Calculated properties

r²SCAN+rVV10 with HSE06 band edges gives AlInN2(100) [Pmc2_1] [wurtzite (11-20)] contacted by Cr3C2(001) [Pnma] (remark: this method failed a lab check: a barrier's change between two metals on one substrate) a Φ_Bn of 0.40 eV and a Φ_Bp of 2.12 eV.

r²SCAN+rVV10 with HSE06 band edges predicts that Fm-3m ScS(100) on I4/mmm SrO2(001) (remark: this method failed a lab check: a barrier's change between two metals on one substrate) has a Φ_Bn of 1.13 eV and a Φ_Bp of 3.58 eV.

r²SCAN with HSE06 band edges predicts that Ti3SiC2 on AlGaAs2(001) (remark: this method failed a lab check: a barrier's change between two contacts on one III–V crystal; this method failed a lab check: a barrier's change between two nitrides or other such compounds on Si or Ge) has a Φ_Bn of 0.72 eV and a Φ_Bp of 1.02 eV.

r²SCAN+rVV10 with HSE06 band edges gives AgInS2(110) [I-42d] contacted by ScAl3(110) [Pm-3m] (remark: this method failed a lab check: a barrier's change between two metals on one substrate) a Φ_Bn of -0.13 eV and a Φ_Bp of 1.58 eV.

r²SCAN with HSE06 band edges predicts that the Ag3Sb/4H-SiC(0001) metal-semiconductor junction (remark: this method failed its lab check) has a Φ_Bn of 1.48 eV and a Φ_Bp of 1.66 eV.

r²SCAN+rVV10 with HSE06 band edges predicts that monolayer PdSe2/NbS2 (remark: this method failed a lab check: a barrier's change between two contacts, against spectra) has a Φ_Bn of 1.783 eV and a Φ_Bp of 0.462 eV.

r²SCAN+rVV10 with HSE06 band edges predicts that the Rh(111)/MgGa2O4(001) interface has a Φ_Bn of 1.91 eV.

r2SCAN predicts that Cl interstitial at the PtSi/Si0.5Ge0.5 interface with PtSi(110) ∥ Si0.5Ge0.5(111) (1.25×10¹⁴ per cm²) (remark: the Fermi level reaches a band edge; a lone dopant may differ; an idealized interface; this method failed its lab check) has an electron Schottky barrier height of 0.65 eV and a Schottky barrier height for holes of -0.06 eV.

r²SCAN with HSE06 band edges gives the PtAl2/GaP(001) metal-semiconductor junction (remark: this method failed its lab check) a Φ_Bn of 1.27 eV and a Φ_Bp of 0.96 eV.

r²SCAN+rVV10 with HSE06 band edges predicts that ZnSnSb2(100) [I-42d] contacted by Nb3B2(100) [P4/mbm] (remark: this method failed a lab check: a barrier's change between two metals on one substrate) has a Φ_Bn of 0.43 eV and a Φ_Bp of -0.06 eV.

r²SCAN+rVV10 with HSE06 band edges predicts that Si2CN4(100) [Aea2] contacted by VTc(110) [Pm-3m] (remark: this method failed a lab check: a barrier's change between two metals on one substrate) has a Φ_Bn of 3.03 eV and a Φ_Bp of 2.74 eV.

r²SCAN with HSE06 band edges gives the RhTe/GaN(000-1) metal-semiconductor junction (remark: this method failed its lab check) a Φ_Bn of 1.07 eV and a Φ_Bp of 2.08 eV.

r²SCAN+rVV10 with HSE06 band edges predicts that HfO2(010) [Pbca] contacted by Ta2N(10-10) [P-31m] (remark: this method failed a lab check: a barrier's change between two metals on one substrate) has a Φ_Bn of 1.93 eV and a Φ_Bp of 4.08 eV.

r²SCAN+rVV10 with HSE06 band edges predicts that As2O5(100) [P2_12_12_1] contacted by TiTc(100) [Pm-3m] (remark: this method failed a lab check: a barrier's change between two metals on one substrate) has a Φ_Bn of 0.03 eV and a Φ_Bp of 3.76 eV.

r²SCAN with HSE06 band edges gives the Y/ZnS(110) metal-semiconductor junction (remark: this method failed a lab check: a barrier's change between two contacts on one III–V crystal; this method failed a lab check: a barrier's change between two nitrides or other such compounds on Si or Ge) a Φ_Bn of 1.10 eV and a Φ_Bp of 2.26 eV.

r²SCAN with HSE06 band edges gives the CaSi/Si(001) metal-semiconductor junction, with Y segregated at the interface (remark: this method failed its lab check) a Φ_Bn of 0.55 eV and a Φ_Bp of 0.57 eV.